Task: estimate the HSEsol result for La$_2$Ir$_3$CuGa$_4$ (space group P-4m2) ((110) plane strained biaxially by -1%) (remark: doubtful).
Answer: energy relative to the unstrained structure 1.075 meV/atom